Calculated properties

* extra oxygen atom in an interstitial position near the boundary between HfO₂ (amorphous) and WSe₂ (monolayer), 0.2 Å into the monolayer WSe2 from interface 1, bonded to 1 Hf + 1 Se at charge 0, bonded to 3 Hf at charge -2: HSE06+D3(BJ) (remark: one site in one model; one charge is only metastable; the defect moves or rebonds away from this site; its depth differs with its charge; this method missed its lab check; includes rebonding) vertical level above valence band of monolayer WSe2 (charge -1 to -2) 1.38 eV, relaxation energy after the vertical transition (charge -1 to -2) 2.60 eV, mass-weighted displacement ΔQ between the charge states (-1/-2) 19.8 amu^½ Å